## fluorinated m-HfO₂(1̄11) slab with 18.3 F atoms per nm² of surface, C atom (in CH3Al; bonded to 3 H and Al) of reacted AlHMe2 (split into CH3Al (on F) and CH4 (with no bond to the surface)), coverage 0.76 per nm²
PBEsol ΔSCF on r2SCAN+rVV10 geometries results
remark: not checked against measurements; the surface is metastable, as it has a lower form; other products may be lower
core-level C 1s binding-energy shift (relative to C bonded to 3 H and Al in gaseous AlHMe2): 1.05 eV